Simulation summary

- ordered Cd0.8Zn0.2Se0.4Te0.6 (R3m, no. 160), (11-20)-oriented surface, 6.6 Å film: GGA-PBEsol surface energy γ 0.30 J m-2
- CoPt4Ni (P4/mmm, no. 123), (110)-oriented surface, 5.7 Å film: r²SCAN (remark: doubtful) surface energy γ 2.27 J m-2